Within DFT-HSE06, an O-vacancy–H complex near the interface of HfO2 on SiO2 on Si(001) (model 2) (0.0 Å below the upper SiO2/Si(001) interface (interface 1), in the Si) (remark: one site in one model; this method missed its lab check) is found to have a +1/-1 trap level above the silicon valence band edge of 0.85 eV.
V_O+H near the SiO2-on-Si(001) interface (model 3) (0.3 Å from interface 1 on the Si side) was studied in DFT-r2SCAN (remark: one site in one model; a metastable level in HSE06; the same calculation in HSE06 missed its lab check), where its +1/0 trap level above the silicon valence band edge equals 0.56 eV and its 0/-1 trap level above the silicon valence band edge equals 0.51 eV.
Within TASK, a missing oxygen atom with 2 added hydrogen atoms near the Si(001)/Si4O5N2 interface (in the amorphous Si4O5N2, 0.6 Å away from interface 1) (remark: one site in one model; one charge is only metastable; the same calculation in HSE06 missed its lab check) is found to have a +2/+1 trap level above the silicon valence band edge of -0.54 eV, a +2/0 trap level above the silicon valence band edge of -1.58 eV and a +1/0 trap level above the silicon valence band edge of -2.62 eV.